First-principles data

| formula | symmetry | theory | volume per atom [Å³/atom] |
|---|---|---|---|
| PtAgRu₆ | P4/mmm | BEEF-vdW | 15 |